Computed values

1. dissociation step *HCOOH → *HCO + *OH on F/Mo(110) with 7.1 F atoms per nm² already on the surface, 1.12 nm² cell: r2SCAN+rVV10//rev-vdW-DF2 (remark: the same calculation in rev-vdW-DF2 missed its lab check on clean surfaces' barriers; the barrier may be too high, as the path starts above the reactants' lowest state; the layer rearranges into a higher form than its reference, and a lower one may exist) ΔΔE_TS (covered − clean, each vs. gas phase) 0.37 eV